PET-OMat-S (machine-learned potential) gives BaGd₂S₃ (C2/m, #12) an elastic-constant Debye temperature TD of 280.4 K.